With DFT (r2SCAN), we obtain for HgPbCs$_{2}$F$_{6}$ (Fm-3m) a mass density of 6.28 g/cm^3, an energy above the convex hull of competing phases of 2 meV atom⁻¹ and an E$_{coh}$ of 3.45 eV per atom.

With DFT (r2SCAN), we obtain for HgNaCsTe$_{2}$ (I-4m2) a mass density of 5.55 g/cm^3, an energy above the convex hull of competing phases of -22 meV atom⁻¹ and an E$_{coh}$ of 2.23 eV per atom.